Simulation summary

Task: estimate the r2SCAN meta-GGA result for GeRuO₃ (space group Pmn2₁, #31).
Answer: density 7.22 g/cm³, energy above competing phases 93 meV/atom, cohesive energy 5.10 eV/atom and states at Fermi level 0.23 per eV per atom

Q: What does r2SCAN meta-GGA give for SrTiC (space group P4/nmm, #129)?
A: The density is 3.66 g/cm³, the energy above competing phases is 424 meV/atom, the cohesive energy is 4.93 eV/atom and the states at Fermi level is 0.47 per eV per atom.

Q: What does r2SCAN+rVV10 give for GeSi₂Te₅ (space group P2₁/c, #14)?
A: The density is 4.87 g/cm³, the energy above competing phases is 15 meV/atom and the cohesive energy is 3.34 eV/atom.

Task: estimate the r2SCAN meta-GGA result for GdGaO₂ (space group Pmmn, #59).
Answer: density 5.83 g/cm³, energy above competing phases 182 meV/atom, cohesive energy 5.74 eV/atom and states at Fermi level 0.10 per eV per atom

Q: What does r2SCAN meta-GGA give for AlGe₂N₃ (space group Pnma, #62)?
A: The density is 4.74 g/cm³, the energy above competing phases is 191 meV/atom and the cohesive energy is 4.73 eV/atom.

Task: estimate the r2SCAN meta-GGA result for MnGa (space group P2₁, #4).
Answer: density 6.95 g/cm³, cohesive energy 3.17 eV/atom and states at Fermi level 0.544 per eV per atom

Task: estimate the r2SCAN+U result for Pt₂CrTiO₆ (space group Pm, #6).
Answer: density 8.98 g/cm³, energy above competing phases 43 meV/atom and states at Fermi level 0.11 per eV per atom

Task: estimate the r2SCAN+rVV10 result for ZrNbMoS₅ (space group Cm, #8).
Answer: density 4.89 g/cm³, energy above competing phases 19 meV/atom and cohesive energy 5.64 eV/atom